Calculated properties

Within PBEsol, In4N3Sb in No. 25 (remark: doubtful) is found to have a D(E) averaged from about 0.2 eV below to about 0.2 eV above E_F of 0.160 states/eV per atom.
Within PBEsol, SrY2CoO5 in No. 71 (+2.4% (001) biaxial strain, out-of-plane dimension fixed) is found to have a D(E) averaged from about 0.2 eV below to about 0.2 eV above E_F of 0.199 states/eV per atom, a degree of spin polarisation around E_F of -49.41 %, an E_strain of 15.28 meV atom⁻¹ and a half-trace of the in-plane stress tensor (compression negative) of 7.488 GPa.